DFT results

Formula; Space group; System; Method; Result
Fe3AlB4; Pmmm; -; OFR2; "density of electronic states g(E) within roughly 0.2 eV on either side of the Fermi level 0.357 states/eV per atom; spin polarization P close to the Fermi level -24.63 %; largest local magnetic moment (spin contribution) 1.259 μ_B"
V3FeAl2C2; P3m1; +2% (0001) biaxial strain; r²SCAN; "density of electronic states g(E) within roughly 0.2 eV on either side of the Fermi level 0.441 states/eV per atom; spin polarization P close to the Fermi level -24.06 %; largest local magnetic moment (spin contribution) 2.010 μ_B; E_strained − E_unstrained 9.288 meV/atom; mean biaxial stress (tension positive) 6.338 GPa"
TiPd2; I4/mmm; at a pressure of 10 GPa; r²SCAN; "density of electronic states g(E) within roughly 0.2 eV on either side of the Fermi level 0.617 states/eV per atom; average electron speed at the Fermi level 3.547 10⁵ m/s"
Lu4ZrAg5; P4/mmm; +1.8% shear strain between [001] and [110]; MGGAC; density of electronic states g(E) within roughly 0.2 eV on either side of the Fermi level 0.787 states/eV per atom
LaFe2Si; P63/mmc; -; r²SCAN; "density of electronic states g(E) within roughly 0.2 eV on either side of the Fermi level 0.907 states/eV per atom; spin polarization P close to the Fermi level -16.54 %; GH 32.63 GPa; aggregate Young's modulus Y (VRH) 83.48 GPa; elastic modulus C11 131.4 GPa; elastic modulus C12 -7.12 GPa"
UCoGa; P-62m; +1.6% biaxial strain in the (0001) plane; LDA; "density of electronic states g(E) within roughly 0.2 eV on either side of the Fermi level 1.562 states/eV per atom; spin polarization P close to the Fermi level 51.01 %; largest local magnetic moment (spin contribution) 0.951 μ_B"
Y3Rh2AuIn3; P-62m; -; GGA-PBEsol; density of electronic states g(E) within roughly 0.2 eV on either side of the Fermi level 0.634 states/eV per atom
Y4AuZn; P4/mmm; -; SCAN+rVV10; density of electronic states g(E) within roughly 0.2 eV on either side of the Fermi level 1.301 states/eV per atom
VNi6Si; P4/mmm; uniaxial ε_[100] = +1.6%, ε⊥ = 0; GGA-PBEsol; "density of electronic states g(E) within roughly 0.2 eV on either side of the Fermi level 0.783 states/eV per atom; E_strained − E_unstrained 2.815 meV/atom; uniaxial normal stress (compression negative) 5.286 GPa"
BaLa2Ir; R-3m; -0.5% (0001) biaxial strain; vdW-DF-cx; "density of electronic states g(E) within roughly 0.2 eV on either side of the Fermi level 0.935 states/eV per atom; E_strained − E_unstrained 0.366 meV/atom; mean biaxial stress (tension positive) -0.349 GPa"
UAl2; Fd-3m; +3% uniaxial strain along [001], other dimensions held; GGA-PBEsol; "density of electronic states g(E) within roughly 0.2 eV on either side of the Fermi level 1.843 states/eV per atom; spin polarization P close to the Fermi level 41.15 %; largest local magnetic moment (spin contribution) 2.071 μ_B; E_strained − E_unstrained 9.996 meV/atom; uniaxial normal stress (compression negative) 5.527 GPa"
VCu; P4/mmm; cell parameters taken from VNi; LDA; "density of electronic states g(E) within roughly 0.2 eV on either side of the Fermi level 1.056 states/eV per atom; average electron speed at the Fermi level 4.070 10⁵ m/s"